DFT results

VASP (HSE06) predicts that diamond (111) with mixed Cl/F/H termination (1/3 ML each) under +2% strain has an ionization potential (IP) of 6.81 eV and an E$_{ea}$ of 1.63 eV. HSE06+D3 predicts that Cs2Mg(CO3)2 (R-3m) has a magnetization M of 0.00 Bohr magnetons per atom. Our DFT code (PBE) gives Rh/Ru(0001), 45 °C, 100 Pa a lowest second-layer exchange energy of 0.35 eV, an activation energy for O + H of 1.18 eV and a log10 of the cleaning time in s of 4.58. r²SCAN+rVV10 gives HfSnS4 (P-3m1) an enthalpy of formation of -1.16 eV per atom. HSE gives LaAlH6 (R-3m) a computed smallest direct gap of 4.04 eV. r²SCAN+rVV10 gives lutetium orthoaluminate (Pnma, orthorhombic) a magnetization M of 0.00 Bohr magnetons per atom. GGA-PBEsol gives TiNb$_{4}$AlSn$_{2}$ intermetallic (I4/mcm, tetragonal) a mass density of 7.96 g/cc and a DOS at E$_{F}$ of 0.73 per eV per atom. r²SCAN+D4 gives PtTe$_{5}$ (platinum telluride) (C2/m, monoclinic) a V/N of 28.9 Å3/atom. r²SCAN gives La3 S3 Sb1 (Cc, monoclinic) a magnetization M of 0.00 Bohr magnetons per atom. r²SCAN+rVV10 gives the Ti$_{2}$InN MAX phase(0001) surface a surface energy per unit area of 2.15 J/m^2. GGA-PBE gives As1 Ru4 Si1 (P2$_{1}$/m, monoclinic) a V/N of 13.7 Å3/atom. HSE06+D3 gives Li$_{2}$PdCl$_{6}$ (lithium palladium chloride) (R$\bar{3}$, rhombohedral) a V/N of 20.1 Å3/atom. Our DFT code (r²SCAN) predicts that cubic GaN, doped with 10^15.8 cm⁻³ Mg, grown at 860 °C with anion share 1 and 10^0 bar of hydrogen, annealed at 860 °C (remark: hydrogen from H2 or its compound with the anion, whichever gives it the lower chemical potential) has an E$_{F}$ at room temperature of 0.250 eV and an acceptor energy level of 0.127 eV. Our DFT code (PBEsol) predicts that Si: the Si(001) surface with 2 Cl and 1 O added, structure ee4f2c has an energy referenced to the starting point of 0.12 eV. r²SCAN predicts that the (0001) surface of LaAlSi$_{2}$ (lanthanum aluminum silicide) (P$\bar{3}$m1, trigonal) has a surface energy per unit area of 0.86 J/m^2. r²SCAN+rVV10 gives the (110) surface of Cs$_{3}$Ir$_{4}$Sn$_{4}$ intermetallic (I$\bar{4}$3m, cubic) (another cut) a surface energy per unit area of 0.51 J/m^2. r²SCAN+rVV10 predicts that NaMgAs (P4/nmm) has a computed band gap E$_{g}$ of 1.71 eV. r²SCAN predicts that NbCoGa$_{5}$ intermetallic (P4/mmm, tetragonal) has a computed band gap E$_{g}$ of 0.00 eV. Our DFT code (PBEsol) gives Cu: the Cu(111) surface with 2 C and 3 O added, structure 43ef10 an energy referenced to the starting point of -0.25 eV. Measurements on BiAsO4 (I41/a) find a density of 7.64 g/cm³ (tetrarooseveltite, scheelite type, from X-ray cell). r²SCAN gives bismuth orthoarsenate (I4$_{1}$/a, tetragonal) a mass density of 7.60 g/cc and an atomisation energy per atom of 4.14 eV per atom. HSE gives TlBi intermetallic (Pm$\bar{3}$m, cubic) a V/N of 30.2 Å3/atom. r²SCAN+rVV10 predicts that NaAlF4 (Cmcm) has an enthalpy of formation of -3.64 eV per atom. an optimally tuned hybrid (PBE-based) gives disilver sulfide (Cmcm, orthorhombic) a tuned amount of Fock exchange in the short range of 21.9 % and a spread Ω of the Wannier function used in the optimal tuning of 2.63 Å². r²SCAN predicts that BaNiO₂ (#63) has a magnetization M of 0.00 Bohr magnetons per atom.